First-principles data

Compound  Symmetry  Theory  Remark  Mg2C3–Ca2C3 mixing energy (Pnnm endmembers as reference) [meV/atom]
CaMgC3  Pmn21  HSE  doubtful: the cell and its end members may not have kept one structure  27.7